Formula, Space group, Functional, Remark, Mixing energy relative to CsSr2BiO5 and CsSr2SbO5 in the Immm structure [meV atom⁻¹]
Cs2Sr4BiSbO10, C2/m, HSE12, doubtful: it includes the strain energy of another functional's geometry, 0.327